DFT results

Pb$_{2}$Sn$_{2}$Se$_{3}$Te (Cm, No. 8) was studied in r2SCAN+rVV10 (remark: doubtful: the gap is so narrow that the bands may be inverted), where its electron effective mass equals 0.30 electron masses.
NaHS (sodium sulfhydrate) (P2$_{1}$/m, No. 11) was studied in GGA-PBEsol, where its static dielectric constant equals 8.1.